First-principles data

crystal	space group	system	method	remark	result
NbVP	P31m	Mo_V, substituted fraction x = 1/9	r²SCAN-L	doubtful: it includes the strain energy of another functional's geometry	substitutional energy 0.54 eV
Mg2WRh3	P4/mmm	Zn_Mg, substituted fraction x = 1/8	PET-MAD-S 1.6 (machine-learned potential)	-	substitutional energy -0.04 eV
Ba6SSe5	C2/m	Te_Se (site 2 of 3), substituted fraction x = 1/15	DFT (r2SCAN)	-	theoretical largest energy gap near the Fermi level 2.327 eV; theoretical gap between the highest occupied and lowest unoccupied levels 2.327 eV
Rb2CuCl2Br2(001) slab	Cmce	7.1 Å thick film	DFT (PBEsol)	-	surface formation energy 0.13 J/m^2
ZrAu2Ga	Fm-3m	(110) surface, 4.6 Å film	DFT (r2SCAN)	-	mean density of states in a window of roughly ±0.2 eV centred on E_F 0.749 states/eV per atom
Ti3Sn	Pm-3m	Si substituting for Ti, 1 in 24	r²SCAN+SOC	-	substitutional energy -0.24 eV
HfZr2Ni4Ge2Si2	Immm	-	r²SCAN+rVV10	-	mean density of states in a window of roughly ±0.4 eV centred on E_F 0.371 states/eV per atom; Zr3Ni4Ge2Si2–Hf3Ni4Ge2Si2 mixing energy (Immm endmembers as reference) 14.17 meV/atom
In5AlP4Sb2	Cm	-	r²SCAN+D4	doubtful: it includes the strain energy of another functional's geometry	enthalpy of formation -0.30 eV per atom
In2F3(010) slab	C2/m	8.6 Å thick film	hybrid DFT (HSE06)	-	IP 5.38 eV
LaRh2NiGa4	R-3m	(10-10) surface, 3.6 Å film	hybrid DFT (HSE06)	-	mean density of states in a window of roughly ±0.2 eV centred on E_F 0.294 states/eV per atom
AuAgIn4	P4/mmm	-	DFT (PBEsol)	-	mean density of states in a window of roughly ±0.2 eV centred on E_F 0.353 states/eV per atom
MgPb3SnS5(11-20) slab	R3m	4.0 Å thick film	SCAN	-	IP 5.07 eV
In6P4SbAs	Pm	-	PET-OMat-S (machine-learned potential)	-	V/N 28.5 Å³ per atom
Cu2HgSiSe2Te2	C2	S substituting for Te, 1 in 8	DFT (PBEsol)	-	substitutional energy -0.55 eV
Ni7In3(100) slab	C2/m	6.5 Å thick film	DFT (r2SCAN)	-	mean density of states in a window of roughly ±0.2 eV centred on E_F 1.078 states/eV per atom
W2Ir3Zn	P4/mmm	-	hybrid DFT (HSE06)	doubtful	mean density of states in a window of roughly ±0.4 eV centred on E_F 0.334 states/eV per atom
ordered CdS0.5Se0.5	I-42d	-	PET-OMat-S+D3(BJ) (machine-learned potential)	-	elastic stiffness coefficient c44 22.76 GPa; Voigt-Reuss-Hill Poisson ratio ν_VRH 0.371; polycrystalline longitudinal sound velocity 3.784 km/s; polycrystalline transverse sound velocity 1.714 km/s; Debye characteristic temperature from elastic data 192.0 K
Zr2Ge3SiN8	Imm2	V_Zr^{0}, supercell of 28 atoms	DFT (PBEsol)	-	mean density of states in a window of roughly ±0.4 eV centred on E_F 0.504 states/eV per atom
HfNbIn	I4mm	-	r²SCAN+D3(BJ)	-	mean density of states in a window of roughly ±0.4 eV centred on E_F 0.917 states/eV per atom
ordered GaAs0.8Sb0.2(100) slab	I-4m2	8.1 Å thick film	DFT (r2SCAN)	-	CBM depth below vacuum 3.89 eV
YNi2In(10-10) slab	P63/mmc	3.8 Å thick film	r²SCAN+rVV10	-	surface formation energy 1.87 J/m^2
Sc7Rh2Se2	-	(010) thin film, around 14 Å in thickness, indices relative to the ordered structure's axes, outermost Rh exchanged for Ir	hybrid DFT (HSE06)	doubtful: this k-mesh is coarse for a metal	WF 3.71 eV
FeRhCoGa(110) slab	F-43m	6.2 Å thick film	DFT (r2SCAN)	-	surface formation energy 2.09 J/m^2
ordered Ge0.75Si0.25(010) slab	Pmc21	H-capped slab of thickness 20.6 Å	HSE12	-	theoretical band-gap energy 1.31 eV
SrFeGa4	Pmma	Ge_Ga (4-fold site), substituted fraction x = 1/16	DFT (PBEsol)	-	mean density of states in a window of roughly ±0.4 eV centred on E_F 0.604 states/eV per atom; spin polarization near the Fermi level -12.12 %; largest atomic spin magnetic moment 0.558 μ_B
MnFeCo3PtNi2	P2/m	-	PET-OMat-S (machine-learned potential)	-	V/N 11.8 Å³ per atom
Pt2AuAg8(001) slab	C2/m	18.3 Å thick film	HSEsol	-	theoretical band-gap energy 0.00 eV
Ag4ZnIn2(100) slab	C2/m	5.8 Å thick film	BEEF-vdW	-	surface formation energy 0.58 J/m^2
In2Ga2STe3(11-20) slab	R3m	10.4 Å thick film	hybrid DFT (HSE06)	-	theoretical band-gap energy 0.00 eV
Co2NiCu3Al6	Cm	Zn_Cu (site 2 of 3), substituted fraction x = 1/9	DFT (r2SCAN)	-	mean density of states in a window of roughly ±0.4 eV centred on E_F 0.287 states/eV per atom; spin polarization near the Fermi level -11.25 %; largest atomic spin magnetic moment 0.757 μ_B
SrTiO3(10-11) slab	R-3	17.8 Å thick film	DFT (r2SCAN)	-	surface formation energy 0.76 J/m^2
Pd4Cu3Sn2(100) slab	C2/m	8.0 Å thick film	hybrid DFT (HSE06)	-	WF 4.37 eV